Computed values

At the r2SCAN with HSE06 band edges level, Li on the Al site in ordered Ga0.875Al0.125As in F-43m (an ordered alloy, with the pure elements as reservoirs) (remark: not checked against measurements) shows a formation energy with Fermi level in mid gap of 1.10 eV and a most stable charge with Fermi level in mid gap of -2 e.

According to HSE06 hybrid DFT, Br on the N site in wurtzite indium mononitride in P6_3mc (with the pure elements as reservoirs) (remark: an unsure finite-size correction; not checked against measurements) has a formation energy with Fermi level in mid gap of -1.58 eV, a most stable charge with Fermi level in mid gap of 2 e and a formation energy with Fermi level at valence band top (charge +2) of -2.26 eV.

According to rev-vdW-DF2 with HSE06 band edges, P on the Ga site in luzonite-type Ga0.75Al0.25As (an ordered alloy, with the pure elements as reservoirs) (remark: not checked against measurements) has a formation energy with Fermi level in mid gap of 2.36 eV and a most stable charge with Fermi level in mid gap of 1 e.

At the HSE06 hybrid DFT level, Ce on the Ga site in zincblende gallium monophosphide in F-43m (with the pure elements as reservoirs) (remark: a hybrid suits this metal reservoir poorly; not checked against measurements) shows a formation energy with Fermi level in mid gap of -0.12 eV, a most stable charge with Fermi level in mid gap of 0.00 e, a formation energy with Fermi level at valence band top (charge +1) of -0.41 eV and a formation energy with Fermi level at valence band top (charge 0) of -0.12 eV.

According to HSE06 hybrid DFT, Li on the Mo site in 2H-molybdenum(IV) selenide (with the pure elements as reservoirs) (remark: a hybrid suits this metal reservoir poorly; not checked against measurements) has a formation energy with Fermi level in mid gap of 3.63 eV, a most stable charge with Fermi level in mid gap of -1 e, a formation energy with Fermi level at valence band top (charge 0) of 4.10 eV, a formation energy with Fermi level at valence band top (charge -1) of 4.34 eV and a formation energy with Fermi level at valence band top (charge -2) of 5.21 eV.

At the HSE06 hybrid DFT level, Pt on the Hf site in zircon-type hafnium(IV) silicate (with the pure elements as reservoirs) (remark: a hybrid suits this metal reservoir poorly; not checked against measurements) shows a formation energy with Fermi level in mid gap of 12.21 eV, a most stable charge with Fermi level in mid gap of -1 e, a formation energy with Fermi level at valence band top (charge +2) of 12.09 eV, a formation energy with Fermi level at valence band top (charge +1) of 12.27 eV, a formation energy with Fermi level at valence band top (charge 0) of 12.97 eV and a formation energy with Fermi level at valence band top (charge -1) of 15.84 eV.

According to rev-vdW-DF2 with HSE06 band edges, Y on In's site in InAl3P4 in P-43m (an ordered alloy, with the pure elements as reservoirs) (remark: not checked against measurements) has a formation energy with Fermi level in mid gap of -0.82 eV and a most stable charge with Fermi level in mid gap of 0.00 e.

At the HSE06 hybrid DFT level, Bi on the S site in stibnite antimony(III) sulfide in Pnma (on the 4c site with 3 Sb neighbours at a mean 2.75 Å, with the pure elements as reservoirs) (remark: a lower state may be missing; not checked against measurements) shows a formation energy with Fermi level in mid gap of 1.44 eV, a most stable charge with Fermi level in mid gap of 1 e and a formation energy with Fermi level at valence band top (charge +1) of 0.52 eV.

At the rev-vdW-DF2 with HSE06 band edges level, Mo on the Al site in ordered Ga0.5Al0.5Sb in P-4m2 (an ordered alloy, with the pure elements as reservoirs) (remark: not checked against measurements) shows a formation energy with Fermi level in mid gap of 3.29 eV and a most stable charge with Fermi level in mid gap of 1 e.

According to rev-vdW-DF2 with HSE06 band edges, Se on the O site in dizinc stannate (Zn2SnO4) in P4_122 (on the 8d site with 3 Zn + 1 Sn neighbours at a mean 2.04 Å, with the pure elements as reservoirs) (remark: not checked against measurements) has a formation energy with Fermi level in mid gap of 3.94 eV and a most stable charge with Fermi level in mid gap of 0.00 e.

According to HSE06 hybrid DFT, Si on La's site in rhombohedral LaAlO3 in R-3c (with the pure elements as reservoirs) (remark: a hybrid suits this metal reservoir poorly; not checked against measurements) has a formation energy with Fermi level in mid gap of 5.80 eV, a most stable charge with Fermi level in mid gap of 1 e, a formation energy with Fermi level at valence band top (charge +1) of 3.06 eV and a formation energy with Fermi level at valence band top (charge -1) of 10.27 eV.

According to r2SCAN+rVV10 with HSE06 band edges, Ca on the Bi site in alpha-dibismuth tritelluride (with the pure elements as reservoirs) (remark: not checked against measurements) has a formation energy with Fermi level in mid gap of -2.82 eV and a most stable charge with Fermi level in mid gap of -1 e.

According to rev-vdW-DF2 with HSE06 band edges, Bi on the Te site in zincblende cadmium(II) telluride in F-43m (with the pure elements as reservoirs) (remark: not checked against measurements) has a formation energy with Fermi level in mid gap of 1.82 eV and a most stable charge with Fermi level in mid gap of -1 e.

According to rev-vdW-DF2 with HSE06 band edges, B on the Bi site in α-bismuth triselenide (with the pure elements as reservoirs) (remark: not checked against measurements) has a formation energy with Fermi level in mid gap of 1.70 eV and a most stable charge with Fermi level in mid gap of 0.00 e.

According to HSE06 hybrid DFT, Ag on the In site in ordered In0.75Al0.25As in P-43m (an ordered alloy, with the pure elements as reservoirs) (remark: not checked against measurements) has a formation energy with Fermi level in mid gap of 2.29 eV, a most stable charge with Fermi level in mid gap of -1 e, a formation energy with Fermi level at valence band top (charge 0) of 2.45 eV, a formation energy with Fermi level at valence band top (charge -1) of 2.80 eV and a formation energy with Fermi level at valence band top (charge -2) of 3.56 eV.

At the rev-vdW-DF2 with HSE06 band edges level, Nb on the Cd site in wurtzite cadmium(II) selenide (with the pure elements as reservoirs) (remark: not checked against measurements) shows a formation energy with Fermi level in mid gap of 0.98 eV and a most stable charge with Fermi level in mid gap of 2 e.

At the r2SCAN with HSE06 band edges level, Ba on Si's site in Si2CN4 in Aea2 (with the pure elements as reservoirs) (remark: not converged with the cell's size; not checked against measurements) shows a formation energy with Fermi level in mid gap of 2.35 eV and a most stable charge with Fermi level in mid gap of -2 e.

According to rev-vdW-DF2 with HSE06 band edges, C on Se's site in orthorhombic Sb2Se3 in Pnma (on the 4c site with 3 Sb neighbours at a mean 2.87 Å, with the pure elements as reservoirs) (remark: not checked against measurements) has a formation energy with Fermi level in mid gap of 4.12 eV and a most stable charge with Fermi level in mid gap of -2 e.

According to rev-vdW-DF2 with HSE06 band edges, C on the Ga site in ordered Ga0.75Al0.25P in P-43m (an ordered alloy, with the pure elements as reservoirs) (remark: not checked against measurements) has a formation energy with Fermi level in mid gap of 4.11 eV and a most stable charge with Fermi level in mid gap of 1 e.

According to r2SCAN with HSE06 band edges, Ni on Y's site in rhombohedral YOF in R-3m (with the pure elements as reservoirs) (remark: not checked against measurements) has a formation energy with Fermi level in mid gap of 8.17 eV and a most stable charge with Fermi level in mid gap of -1 e.

According to rev-vdW-DF2 with HSE06 band edges, Bi on the As site in cubic boron monoarsenide in F-43m (with the pure elements as reservoirs) (remark: not checked against measurements) has a formation energy with Fermi level in mid gap of 2.60 eV and a most stable charge with Fermi level in mid gap of 0.00 e.

According to rev-vdW-DF2 with HSE06 band edges, Bi on the Sb site in indium monoantimonide-I (with the pure elements as reservoirs) (remark: an unsure finite-size correction; not checked against measurements) has a formation energy with Fermi level in mid gap of 0.31 eV and a most stable charge with Fermi level in mid gap of 0.00 e.

At the HSE06 hybrid DFT level, Ir on the Ta site in ferroelectric strontium bismuth tantalum oxide (with the pure elements as reservoirs) (remark: a hybrid suits this metal reservoir poorly; not checked against measurements) shows a formation energy with Fermi level in mid gap of 8.72 eV, a most stable charge with Fermi level in mid gap of 0.00 e, a formation energy with Fermi level at valence band top (charge +4) of 5.71 eV, a formation energy with Fermi level at valence band top (charge +1) of 7.54 eV, a formation energy with Fermi level at valence band top (charge 0) of 8.72 eV and a formation energy with Fermi level at valence band top (charge -1) of 10.71 eV.

At the HSE06 hybrid DFT level, Fe on In's site in InAlP2 in P-4m2 (with the pure elements as reservoirs) (remark: a hybrid suits this metal reservoir poorly; not checked against measurements) shows a formation energy with Fermi level in mid gap of 0.52 eV, a most stable charge with Fermi level in mid gap of -1 e, a formation energy with Fermi level at valence band top (charge 0) of 0.92 eV and a formation energy with Fermi level at valence band top (charge -1) of 1.66 eV.

At the rev-vdW-DF2 with HSE06 band edges level, Ba on the Nb site in zeta-niobia (with the pure elements as reservoirs) (remark: not converged with the cell's size; not checked against measurements) shows a formation energy with Fermi level in mid gap of 5.72 eV and a most stable charge with Fermi level in mid gap of -3 e.

At the r2SCAN+rVV10 with HSE06 band edges level, an interstitial F atom in ordered GeSe0.25S0.75 in P-1 (an ordered alloy, with the pure elements as reservoirs) (remark: a lower state may be missing; not checked against measurements) shows a formation energy with Fermi level in mid gap of -2.38 eV and a most stable charge with Fermi level in mid gap of 1 e.

At the HSE06 hybrid DFT level, Si on the Te site in Bi3SbTe6 in R-3m (an ordered alloy, on the 6c site with 3 Bi neighbours at a mean 3.07 Å, with the pure elements as reservoirs) (remark: not checked against measurements) shows a formation energy with Fermi level in mid gap of 2.24 eV, a most stable charge with Fermi level in mid gap of -2 e, a formation energy with Fermi level at valence band top (charge +4) of 1.39 eV, a formation energy with Fermi level at valence band top (charge 0) of 2.25 eV and a formation energy with Fermi level at valence band top (charge -2) of 2.96 eV.

According to HSE06 hybrid DFT, vanadium on the Zn site in ordered ZnSe0.25S0.75 in P-43m (an ordered alloy, with the pure elements as reservoirs) (remark: a hybrid suits this metal reservoir poorly; not checked against measurements) has a formation energy with Fermi level in mid gap of -0.20 eV, a most stable charge with Fermi level in mid gap of 1 e, a formation energy with Fermi level at valence band top (charge +1) of -1.72 eV and a formation energy with Fermi level at valence band top (charge 0) of -0.10 eV.

At the rev-vdW-DF2 with HSE06 band edges level, an interstitial Zn atom in ordered AlSb0.75As0.25 in P-43m (an ordered alloy, with the pure elements as reservoirs) (remark: a lower state may be missing; not checked against measurements) shows a formation energy with Fermi level in mid gap of 1.26 eV and a most stable charge with Fermi level in mid gap of 0.00 e.

According to rev-vdW-DF2 with HSE06 band edges, Hf on Mg's site in MgZn7Se8 in F-43m (an ordered alloy, with the pure elements as reservoirs) (remark: not checked against measurements) has a formation energy with Fermi level in mid gap of 1.17 eV and a most stable charge with Fermi level in mid gap of 2 e.

At the rev-vdW-DF2 with HSE06 band edges level, interstitial Ni in rutile MgF2 in P42/mnm (with the pure elements as reservoirs) (remark: a lower state may be missing; not checked against measurements) shows a formation energy with Fermi level in mid gap of 3.86 eV and a most stable charge with Fermi level in mid gap of 1 e.

At the r2SCAN with HSE06 band edges level, Ce on the Ti site in cubic perovskite strontium titanium oxide (with the pure elements as reservoirs) (remark: not checked against measurements) shows a formation energy with Fermi level in mid gap of 1.81 eV and a most stable charge with Fermi level in mid gap of 0.00 e.